Computed values

crystal, symmetry, system, theory, remark, net magnetic moment μ [Bohr magnetons per atom], observed
NaRhF6, R-3, -, AM05, -, 0.25, -
CuAl2-type FeGe2, -, "uniaxial strain ∥ [001]: -2.4%, transverse dimensions constant", PBEsol+SOC, -, 0.40, -
EuAgSeF, P4/nmm, +2% axial strain in the [110] direction, PBEsol+U, -, 1.75, -
TaNbMn, Imma, -, LDA, -, 0.26, -
GdYBi, I4/mmm, -, HISS, -, 2.91, -
CoPd2Ni, P4/mmm, -, HISS, doubtful: it relaxed to a cell whose proportions differ from the given one's by over 8%, 0.94, -
Fe5In, P-3m1, -, HSE06, -, 2.37, -
CaFeOS, P21, -1.2% biaxial strain parallel to (100), r2SCAN+rVV10, -, 0.00, -
L12 TiCo3, -, -1.5% biaxial strain parallel to (001), AM05+SOC, -, 0.67, -
Cs2KCuF6, Fm-3m, "-2.4% biaxial strain in the (111) plane, other dimensions held", HSE06, -, 0.20, -
Mo3Rh2Co, P-6m2, at a pressure of 4 GPa, mBEEF, -, 0.14, -
spinel MgV2O4, -, +1.6% axial strain in the [001] direction, r2SCAN, not the ground state, 0.57, -
Heusler ScCo2Sn, -, -, HSE06, -, 0.75, saturation moment per atom = 0.255 μB (at 4.2 or 5 K)
ScRuCo2C, P4/mmm, +2% biaxial strain parallel to (001), PBEsol, -, 0.19, -
Co3NiAl4, Im-3m, -, PBEsol, -, 0.09, -
D03 Fe3Ga, -, -, r2SCAN+rVV10, -, 1.91, -
Pd7Ni, Fm-3m, -, PBEsol, -, 0.38, -
RuSF, P3m1, -, optB86b-vdW, -, 0.16, -
CoIrGe2, Pmc21, lattice parameters set to RuIrGe2 values, r2SCAN, -, 0.19, -
Mn3Co, Pm-3m, on the lattice of Mn3Ir, PBEsol, -, 0.20, -
Co2PdPt5, I4/mmm, +1.2% axial strain in the [001] direction, AM05, -, 0.74, -
corundum V2O3, -, -2% biaxial strain parallel to (10-10), r2SCAN, -, 0.80, -
MgVI4, R-3m, +2.4% axial strain in the [11-20] direction, rVV10, -, 0.50, -
Pt8Co2ZnHg, I4/mmm, -, vdW-DF2, -, 0.45, -
GdCuO2, P63/mmc, -3% biaxial strain in the (0001) plane, r2SCAN, -, 1.75, -
MnC2N2S2, P-1, -, MN15, -, 0.00, -
Eu2O2S, P-3m1, -, MVS, -, 2.40, -
TiAuAg2, I4/mmm, -, optB88-vdW, -, 0.16, -
RhNiCu2, Fm-3m, -, r2SCAN, -, 0.35, -
Cu4MnSe4, I-42m, at a pressure of 4 GPa, LDA, -, 0.33, -
V3GaO8, Cm, -3.6% axial strain in the [010] direction, mBEEF, -, 0.17, -
L12 VNi3, Pm-3m, -, r2SCAN+rVV10, -, 0.27, -